Computed values

- trigonal GaRu3Ti2 in P-3m1: MACE-MPA-0 (machine-learned potential) formation energy -0.7 eV per atom